Crystal; Space group; Case; Functional; Remark; Result
monoclinic MgCdO2; Cm, No. 8; Li at the Cd position (Li_Cd), 2a (0.75, 0, 0.23), allowed μ_i giving the lowest defect ΔH_f; r2SCAN with HSE06 band edges; -; "formation energy with Fermi level at valence band top (charge +1) 1.43 eV; formation energy with Fermi level at valence band top (charge 0) 1.47 eV; formation energy with Fermi level at valence band top (charge -1) 2.51 eV"
Ca2Al2Hf2O9; Pbcn; O vacancy, site 8d at 0.01 0.23 0.93, in the growth that favours it most; r2SCAN with HSE06 band edges; further charges may be stable; formation energy with Fermi level in mid gap 0.36 eV